Computed values

Q: What does TM give for the (100) surface of ZrTiAs2Te2 (space group Imm2) (5.4 Å film) (remark: doubtful: it includes the strain energy of another functional's geometry)?
A: The surface energy is 1.13 J/m².

Task: estimate the HISS result for the tetragonal Ti2Te(101) surface (space group I4/mmm, #139) (13.0 Å slab) (remark: doubtful: it includes the strain energy of another functional's geometry).
Answer: surface energy 1.51 J/m²

Task: estimate the r2SCAN+D3(BJ)+SOC result for the hexagonal Ti3Pd3Ge2Si(10-10) surface (space group P-62m, #189) (11.3 Å slab) (remark: doubtful: it includes the strain energy of another functional's geometry).
Answer: surface energy 2.52 J/m²

Task: estimate the SevenNet-0 (machine-learned potential) result for the orthorhombic RuIrCo3(010) surface (space group Imm2, #44) (5.3 Å slab).
Answer: surface energy 2.59 J/m²

Q: What does PBEsol give for the tetragonal Ag2In2Sn(100) surface (space group P4/mbm, #127) (8.2 Å slab)?
A: The surface energy is 0.67 J/m².

Task: estimate the optB86b-vdW+U result for the tetragonal Cs2CuAuCl2Br4(100) surface (space group I4/mmm, #139) (14.9 Å slab) (remark: doubtful: it includes the strain energy of another functional's geometry).
Answer: surface energy 0.23 J/m²

Q: What does MACE-MPA-0 (machine-learned potential) give for the tetragonal MgCoGe(100) surface (space group P4/nmm, #129) (17.3 Å slab)?
A: The surface energy is 1.20 J/m².

Task: estimate the SOGGA result for the monoclinic ZnInGeAs3(010) surface (space group Cm, #8) (6.1 Å slab) (remark: doubtful: it includes the strain energy of another functional's geometry).
Answer: surface energy 0.65 J/m²

Task: estimate the r²SCAN result for the orthorhombic KBa2BiO5(100) surface (space group Immm, #71) (8.6 Å slab).
Answer: surface energy 0.55 J/m²

Task: estimate the r²SCAN result for the tetragonal Hf4NiSi(101) surface (space group P4/mcc, #124) (4.0 Å slab).
Answer: surface energy 2.07 J/m²

Task: estimate the PBEsol result for the tetragonal Ta4Mo(001) surface (space group I4/mmm, #139) (8.2 Å slab).
Answer: surface energy 3.12 J/m²

Task: estimate the EAM (force field) result for the rhombohedral WCo(11-20) surface (space group R-3m, #166) (4.0 Å slab).
Answer: surface energy 2.55 J/m²

Task: estimate the MACE-MPA-0 (machine-learned potential) result for the tetragonal NbRh8(001) surface (space group I4/mmm, #139) (5.7 Å slab).
Answer: surface energy 2.40 J/m²

Task: estimate the LDA result for the triclinic BaSn2Te3(010) surface (space group P-1, #2) (7.0 Å slab) (remark: doubtful: it includes the strain energy of another functional's geometry).
Answer: surface energy 0.58 J/m²

Q: What does r2SCAN+D3(BJ)-ATM give for the orthorhombic CsOsNO3(010) surface (space group Pnma, #62) (3.6 Å slab)?
A: The surface energy is 0.21 J/m².

Task: estimate the PBEsol result for the hexagonal YAgAl(11-20) surface (space group P-6m2, #187) (9.1 Å slab) (remark: doubtful: the cells may differ in a second way, such as a distortion that only some of them made, so their differences needn't come from the stated change).
Answer: surface energy 1.47 J/m²